## Pt14PTe13 (space group R3)
r2SCAN results
average volume per atom: 23.5 Å^3/atom

## CsHf8GaSi5Te2 (space group Amm2)
r²SCAN+rVV10 results
average volume per atom: 20.2 Å^3/atom